Calculated properties

A Si atom (in H2ISi; bonded to 2 H and I, and to O of the surface) of reacted SiH2I2 (split into H2ISi (on La and O) and I (on La)) on unfunctionalized (0001) face of hexagonal La₂O₃ (θ = 0.83 nm⁻²) was studied in r2SCAN on r2SCAN+rVV10 geometries (remark: other products may be lower), where its Bader charge of Si (ground state) equals 2.67 e.
A surface Si atom (bonded to 3 Si, and to Cl of the adsorbate; 0.5 Å below the adsorbate-free surface's top heavy atom) beside intact adsorbed MoO2Cl2 on bare Si(100), with buckled dimers (p(2×2)) (coverage 0.85 per nm²) was studied in r2SCAN on r2SCAN+rVV10 geometries (remark: at best metastable, as a reacted form is lower), where its Bader charge of Si (ground state) equals 0.09 e and its Bader charge of Si (with the core hole, counting its charge) equals -0.75 e.
Within r2SCAN on r2SCAN+rVV10 geometries, a surface Si atom (bonded to 3 N, and to N of the adsorbate; 0.4 Å above the adsorbate-free surface's top heavy atom; one of 2 alike) beside intact adsorbed Hf(NMe2)4 on clean β-Si₃N₄(101̄0) surface (θ = 0.76 nm⁻²) (remark: at best metastable, as a reacted form is lower; a bond of the surface opens) is found to have a Bader charge of Si (ground state) of 3.07 e and a Bader charge of Si (with the core hole, counting its charge) of 3.01 e.
A Si atom (bonded to 2 N and 2 C) of intact adsorbed SiMe2(NMe2)2 on clean Cu₂O(111) surface (θ = 0.81 nm⁻²) was studied in r2SCAN on r2SCAN+rVV10 geometries (remark: another termination may be more stable; the surface is metastable, as it has a lower form), where its Bader charge of Si (ground state) equals 2.91 e, its Bader charge of Si (with the core hole, counting its charge) equals 2.32 e and its adsorbate's gain of Bader electrons with the core hole (which overstates the charge transfer) equals 0.17.
Within r2SCAN on r2SCAN+rVV10 geometries, a Si atom (in SiH3; bonded to 3 H, and to O of the surface) of the adsorbed product of the step SiH3(NiPr2) → SiH3* + NiPr2* on 0.5 ML O(3-fold hollow)/Mo(110)-(2×1) (θ = 0.89 nm⁻²) (remark: the product may have lower forms) is found to have a Bader charge of Si (ground state) of 2.75 e, a Bader charge of Si (with the core hole, counting its charge) of 2.07 e and an adsorbate's gain of Bader electrons with the core hole (which overstates the charge transfer) of 0.60.
Within r2SCAN, Rhᵢ in 4H-SiC (space group P6₃mc) (4H polytype, charge +3, atom: Si with 4 C at 1.76 to 2.01 Å and 1 Rh at 2.18 Å, 2.2 Å from the defect) is found to have a Bader charge of Si (ground state) of 2.66 e and a change in the Bader charge of Si (from the perfect crystal) of -0.07 e.
The (Hᵢ + V_O) complex in hafnon (HfSiO₄) (charge -3, atom: Si with 1 H at 1.75 Å, 3 O at 1.76 to 1.79 Å and 1 Hf at 2.52 Å, 1.2 Å from the defect) was studied in r2SCAN, where its Bader charge of Si (ground state) equals 1.68 e and its change in the Bader charge of Si (from the perfect crystal) equals -1.51 e.
Within r2SCAN, Si on Zr's site at the coherent twin boundary through the cations on (111) in ZrN (space group Fm-3m) is found to have a Bader charge of Si (on the site nearest the fault plane) of 0.87 e, a distance from Si to its nearest atom (on the site nearest the fault plane) of 1.88 Å, a Bader charge of Si (far from the fault) of 2.85 e, a distance from Si to its nearest atom (far from the fault) of 1.839 Å and a relaxation volume (far from the fault) of -3.6 Å³.
Within r2SCAN on r2SCAN+rVV10 geometries, a surface Si atom (bonded to 3 Ge, and to F of the adsorbate; 0.5 Å below the adsorbate-free surface's top heavy atom) beside reacted SiF4 (split into F3Si (on Ge) and F (on Si)) on clean Si₀.₅Ge₀.₅(100)-p(2×2) with buckled dimers (θ = 0.82 nm⁻²) (remark: one random arrangement of the alloy; other products may be lower) is found to have a Bader charge of Si (ground state) of 1.12 e and a Bader charge of Si (with the core hole, counting its charge) of 0.43 e.
A Si atom (bonded to 3 H and N; Si-N 1.70 Å) of intact adsorbed trisilylamine on HfO₂(1̄11) (monoclinic, fluorinated, F coverage 18.3 nm⁻²) (θ = 0.76 nm⁻²) was studied in r2SCAN on r2SCAN+rVV10 geometries (remark: the surface is metastable, as it has a lower form; a bond of the surface opens), where its Bader charge of Si (ground state) equals 2.76 e, its Bader charge of Si (with the core hole, counting its charge) equals 2.13 e and its adsorbate's gain of Bader electrons with the core hole (which overstates the charge transfer) equals 0.12.
A surface Si atom (bonded to 3 Si and 4 Ti, and to Al of the adsorbate; 0.5 Å below the adsorbate-free surface's top heavy atom) beside reacted AlMeCl2 (inserted into a surface bond) on clean C54-TiSi₂(001) slab (θ = 0.64 nm⁻²) was studied in r2SCAN on r2SCAN+rVV10 geometries (remark: the thin slab distorts; the surface is metastable, as it has a lower form; other products may be lower), where its Bader charge of Si (ground state) equals -0.92 e and its Bader charge of Si (with the core hole, counting its charge) equals -1.84 e.
Si migration by the vacancy mechanism in IrAl (space group Pm-3m) (on Ir's site, paired with a vacancy of Ir) was studied in r2SCAN, where its Bader charge of Si (at the transition state) equals 1.80 e, its magnetic moment of Si (at the transition state) equals 0 μB, its relaxation volume (at the transition state) equals 6.2 Å³, its shortest Si-Ir distance (at the transition state) equals 2.13 Å and its shortest Si-Al distance (at the transition state) equals 2.55 Å.
A Si atom (bonded to 2 H and 2 N, and to O of the surface) of intact adsorbed SiH2(NHtBu)2 on hydroxylated (1̄11) surface of monoclinic ZrO₂ with 4.5 bridging OH groups per nm² (θ = 0.75 nm⁻²) was studied in r2SCAN on r2SCAN+rVV10 geometries (remark: a bond of the surface opens), where its Bader charge of Si (ground state) equals 2.99 e, its Bader charge of Si (with the core hole, counting its charge) equals 2.62 e and its adsorbate's gain of Bader electrons with the core hole (which overstates the charge transfer) equals 0.33.
Within r2SCAN on r2SCAN+rVV10 geometries, a Si atom (bonded to 2 H and 2 I, and to O of the surface) of intact adsorbed SiH2I2 on hydroxylated wurtzite ZnO(0001) surface with 5.6 OH per nm² in bridge sites (θ = 0.92 nm⁻²) (remark: the slab has an unscreened polarization field; at best metastable, as a reacted form is lower; a bond of the surface opens) is found to have a Bader charge of Si (ground state) of 2.50 e, a Bader charge of Si (with the core hole, counting its charge) of 1.61 e and an adsorbate's gain of Bader electrons with the core hole (which overstates the charge transfer) of 0.30.
A surface Si atom (bonded to O and 2 C, and to O of the adsorbate; 1.7 Å below the adsorbate-free surface's top heavy atom) beside reacted acetylacetone (enol) (turned into C6H11O2 (with CH3 from the slab, on Si)) on amorphous SiO2 with 2.1 OSiMe3 and 2.1 OH per nm² (coverage 0.69 per nm²) was studied in r2SCAN on r2SCAN+rVV10 geometries (remark: one small patch, and a learned potential made the glass; the surface is metastable, as it has a lower form; other products may be lower), where its Bader charge of Si (ground state) equals 3.00 e and its Bader charge of Si (with the core hole, counting its charge) equals 2.58 e.
Within r2SCAN, the (Si_B + Mg_B) complex in BN (space group F4̄3m) (charge 0, atom: Si with 4 N at 1.64 to 1.69 Å, part of the defect) is found to have a Bader charge of Si (ground state) of 3.08 e.
Within r2SCAN, cleavage fracture on a (011̄2) plane decorated with Si_Al substitutional defects in Al₂O₃ (space group R3̄c) (corundum-type structure, 2.05 Si per nm² or 1 per 2 primitive cells of the plane, neutral cell, cut between atomic planes 1.35 Å apart, with O outermost on both sides, with Si on the relaxed surface after cleaving) is found to have a Bader charge of Si of 2.43 e, a shortest Si-O distance of 1.689 Å, a height of Si above the outermost host atom of -0.18 Å and a magnetic moment of Si of 0.29 μB.
Within r2SCAN on r2SCAN+rVV10 geometries, a Si atom (in a molecule with no bond to the surface; bonded to N and 3 C) of intact adsorbed SiMe3(NMe2) on H-covered Ru(0001) (θ = 1 ML, fcc sites) (θ = 0.99 nm⁻²) (remark: the hole is probably overscreened in this small cell) is found to have a Bader charge of Si (with the core hole, counting its charge) of 2.15 e and an adsorbate's gain of Bader electrons with the core hole (which overstates the charge transfer) of 0.21.
Within r2SCAN on r2SCAN+rVV10 geometries, a surface Si atom (bonded to 4 Ni and Si, and to F of the adsorbate; 0.1 Å above the adsorbate-free surface's top heavy atom; one of 2 alike) beside reacted SF4 (split into F2S (on Ni) and 2 × F (on Si)) on bare NiSi(010), in the setting Pnma, whose b is the shortest axis (coverage 0.89 per nm²) (remark: the thin slab distorts; the surface is metastable, as it has a lower form; other products may be lower) is found to have a Bader charge of Si (ground state) of 1.05 e, a Bader charge of Si (with the core hole, counting its charge) of 0.40 e and a range of the initial-state Si 2p3/2 shifts over the like atoms (highest less lowest) of 0.09 eV.
A Si atom (in Cl3Si; bonded to 3 Cl, and to 3 Co of the surface) of the adsorbed product of the step SiCl4 → SiCl3* + Cl* on adsorbate-free Co (0001) facet (θ = 1.19 nm⁻²) was studied in r2SCAN on r2SCAN+rVV10 geometries (remark: the product may have lower forms), where its Bader charge of Si (ground state) equals 1.88 e, its Bader charge of Si (with the core hole, counting its charge) equals 1.12 e and its adsorbate's gain of Bader electrons with the core hole (which overstates the charge transfer) equals 1.09.
A Si atom (bonded to 3 H and Cl, and to N of the surface) of intact adsorbed SiH3Cl on clean TiN(100) surface (θ = 0.86 nm⁻²) was studied in r2SCAN on r2SCAN+rVV10 geometries (remark: at best metastable, as a reacted form is lower), where its Bader charge of Si (ground state) equals 2.72 e, its Bader charge of Si (with the core hole, counting its charge) equals 1.70 e and its adsorbate's gain of Bader electrons with the core hole (which overstates the charge transfer) equals 0.79.